Compound	System	Functional	Remark	Log10 of the reaction probability per collision from the gas (300 °C, if the layer doesn't block it)
reaction Ru(dmpd)2* → Ru(CH3C(CH)CHC(CH2)CH3)(dmpd)* + H* on Ru(0001) precovered with 10.1 H per nm²	1.59 nm² cell, dmpd: 2,4-dimethylpentadienyl	harmonic transition-state theory on rev-vdW-DF2	this method missed its lab check on clean surfaces' barriers; the search may have missed a lower arrangement of the layer; any barrier to entering the layer is left out; may be too fast, as any rise to the separated fragments isn't counted	0.0
the reaction HCOOH* → COOH* + H* on Mo(321) precovered with 7.2 Cl per nm²	1.11 nm² cell	harmonic transition-state theory on r2SCAN+rVV10//rev-vdW-DF2	the same calculation in rev-vdW-DF2 missed its lab check on clean surfaces' barriers; the barrier may be too high, as the path starts above the reactants' lowest state; any barrier to entering the layer is left out	0.0
splitting of surface-bound N$_{2}$H$_{4}$ into surface-bound NH$_{2}$NH and H on the iridium (211) surface already carrying 1.6 ethylcyclopentadienyl ligands per square nanometer	in-plane cell area 1.82 nm²	harmonic transition-state theory on optB88-vdW//rev-vdW-DF2	the same calculation in rev-vdW-DF2 missed its lab check on clean surfaces' barriers; any barrier to entering the layer is left out	0.0